crystal & case & functional & remark & ΔE‡ (forward) [eV] \\
\hline
a C dangling bond (backed by three Si) near the interface of SiO2 on the polar faces of 4H-SiC (model 3) & 0.7 Å into the 4H-SiC from interface 2, the C face, (000-1), of 4H-SiC against SiO2, total charge +1, reaction: C-H → bare C + H in a nearby bond & HSE06 & one path at one site in one model; the bonds that change differ from those named; this method missed its lab check & 3.17 \\